Calculated properties

HSE06 gives Ir_Pt in SnPtHf6 (space group Pm-3) (1 in 4) a DOS within ~0.4 eV of EF of 0.663 states/eV per atom.
r2SCAN predicts that neutral V_Hf (14-fold site) in InHf3N (space group Cmcm) (30-atom cell) has a DOS within ~0.4 eV of EF of 0.479 states/eV per atom.
r2SCAN+D3(BJ)-ATM predicts that a neutral Nb-on-Mo antisite (site 1 of 3) in NbMo7 (space group R-3m) (32-atom cell) has a DOS within ~0.4 eV of EF of 0.489 states/eV per atom.
PBEsol gives Cr_Pd in SnPdF6 (space group P-31c) (1 in 6) a DOS within ~0.4 eV of EF of 0.188 states/eV per atom, a spin polarization ratio near the Fermi energy of -99.63 % and a maximum local spin moment of 2.534 Bohr magnetons.
LDA predicts that Zr_Y (next to 12 Si) in PtY2Si3 (space group P6/mmm) (1 in 8) has a DOS within ~0.4 eV of EF of 0.332 states/eV per atom.
r2SCAN gives Cu substituting for Ni in CaYNi2As2 (space group P63/mmc) (1 in 12) a DOS within ~0.4 eV of EF of 0.463 states/eV per atom.
HISS gives a neutral Zn vacancy in Zr6FeZn (space group C2/m) (32-atom cell) a DOS within ~0.4 eV of EF of 0.718 states/eV per atom, a spin polarization ratio near the Fermi energy of 1.47 %, a total spin magnetic moment of the cell of 9.529 Bohr magnetons and a maximum local spin moment of 2.885 Bohr magnetons.
PBEsol predicts that Zn_Rh in CoRhRu (space group P3m1) (1 in 9) has a DOS within ~0.4 eV of EF of 1.313 states/eV per atom, a spin polarization ratio near the Fermi energy of -8.37 % and a maximum local spin moment of 1.448 Bohr magnetons.
PBEsol predicts that Y substituting for In in AuIn2 (space group Fm-3m) (1 in 16) has a DOS within ~0.4 eV of EF of 0.360 states/eV per atom.
r2SCAN gives MnCu4Se4 (space group I-42m) a DOS within ~0.4 eV of EF of 0.480 states/eV per atom, a spin polarization ratio near the Fermi energy of 40.83 % and a maximum local spin moment of 3.861 Bohr magnetons.
r2SCAN+D3(BJ) gives Ga6S6TeSe2 (space group C2/m) a DOS within ~0.4 eV of EF of 0.191 states/eV per atom.
r2SCAN gives neutral V_Co in Pt2CoCr (space group P4/mmm) (32-atom cell) a DOS within ~0.4 eV of EF of 0.798 states/eV per atom, a spin polarization ratio near the Fermi energy of 26.17 %, a total spin magnetic moment of the cell of 40.38 Bohr magnetons and a maximum local spin moment of 3.157 Bohr magnetons.
PBEsol predicts that Cd_Mg (site 2 of 2) in Rh4FeZrMg2 (space group P4/mmm) (1 in 8) has a DOS within ~0.4 eV of EF of 0.383 states/eV per atom, a spin polarization ratio near the Fermi energy of -5.54 %, a total spin magnetic moment of the cell of 16.98 Bohr magnetons and a maximum local spin moment of 3.263 Bohr magnetons.
MGGAC gives Os_Fe in filled skutterudite Fe4BaSb12 (1 in 8) a DOS within ~0.4 eV of EF of 0.292 states/eV per atom, a spin polarization ratio near the Fermi energy of -77.43 %, a total spin magnetic moment of the cell of 3.957 Bohr magnetons and a maximum local spin moment of 1.163 Bohr magnetons.
HSE06 predicts that Hf substituting for Ti (site 2 of 3) in Ti4Pt3 (space group R-3) (1 in 16) has a DOS within ~0.4 eV of EF of 0.687 states/eV per atom.
HSE06 predicts that Zn_Au (next to 3 Au and 4 In) in Bi3In4Au3 (space group P3m1) (1 in 9) has a DOS within ~0.4 eV of EF of 0.342 states/eV per atom.
PBEsol gives a neutral In interstitial in SrLa5In6 (space group Immm) (24-atom cell) a DOS within ~0.4 eV of EF of 0.762 states/eV per atom.
HSE06 predicts that neutral V_Al (next to 4 Pt and 3 Ru) in Al4NiPt4Ru3 (space group Cm) (36-atom cell) has a DOS within ~0.4 eV of EF of 0.525 states/eV per atom.
LDA predicts that Tl_Ga in AlGa2La4 (space group R-3m) (1 in 8) has a DOS within ~0.4 eV of EF of 1.000 states/eV per atom.
r2SCAN+D3(BJ)-ATM gives a neutral Nb vacancy (site 2 of 4) in Nb15In (space group Pm-3m) (32-atom cell) a DOS within ~0.4 eV of EF of 1.032 states/eV per atom.
r2SCAN+SOC predicts that a neutral Se vacancy (next to 6 Sn) in InSn3Se4 (space group P4/mmm) (32-atom cell) has a DOS within ~0.4 eV of EF of 0.234 states/eV per atom.
PBEsol predicts that Ru_Rh in GaRhVTi (space group F-43m) (1 in 8) has a DOS within ~0.4 eV of EF of 0.388 states/eV per atom, a spin polarization ratio near the Fermi energy of 47.29 %, a total spin magnetic moment of the cell of 23 Bohr magnetons and a maximum local spin moment of 2.226 Bohr magnetons.
r2SCAN+rVV10 gives Sc8P4SeS3 (space group Fmm2) a DOS within ~0.4 eV of EF of 0.361 states/eV per atom.
rSCAN predicts that CaRu2BSi2 (space group P4/mmm) has a DOS within ~0.4 eV of EF of 0.308 states/eV per atom.
vdW-DF-C09 predicts that trisilver tetroxide (space group P2_1/c) has a DOS within ~0.4 eV of EF of 0.479 states/eV per atom.
r2SCAN+rVV10 gives a neutral Pd-on-Hf antisite in HfFe4Pd (space group F-43m) (24-atom cell) a DOS within ~0.4 eV of EF of 0.676 states/eV per atom, a spin polarization ratio near the Fermi energy of -53.78 %, a total spin magnetic moment of the cell of 41.3 Bohr magnetons and a maximum local spin moment of 2.764 Bohr magnetons.
r2SCAN predicts that Cu3Au12Mn (space group P4/mmm) (remark: doubtful) has a DOS within ~0.4 eV of EF of 0.321 states/eV per atom.
rev-vdW-DF2 gives Cl substituting for S in Pt2AgS4 (space group I41/amd) (1 in 16) a DOS within ~0.4 eV of EF of 0.322 states/eV per atom.
PBEsol gives L12 Co3Nb a DOS within ~0.4 eV of EF of 1.089 states/eV per atom.
LDA predicts that neutral V_Sn in SnInZr2 (space group P4/mmm) (32-atom cell) has a DOS within ~0.4 eV of EF of 0.664 states/eV per atom.
PBEsol predicts that Ga3CoFe2Zr3 (space group P-6) has a DOS within ~0.4 eV of EF of 0.866 states/eV per atom and an alloy formation enthalpy from the P-62m parent compounds ZrCoGa and ZrFeGa of -0.641 meV/atom.
PBEsol predicts that Al5Ni2Zr (space group I4/mmm) has a DOS within ~0.4 eV of EF of 0.314 states/eV per atom.